| Formula | System | Method | Remark | ¹¹⁵In quadrupole coupling C_Q (eQV_zz/h) [MHz] | EFG asymmetry parameter η |
|---|---|---|---|---|---|
| a-InGaZnO4 (cooling rate 270 K/ps) | In atom (bonded to 5 O; 3.76 Å from the defect) at interstitial H (charge -1; as H on metal; nearest metals Ga at 1.6 Å, Ga at 2.2 Å, In at 2.2 Å, Ga at 2.8 Å and Zn at 3.0 Å) | r2SCAN meta-GGA | such values missed their lab check, which had only other elements; a learned potential made the glass; usually not the lowest form at this charge | -164 | 0.32 |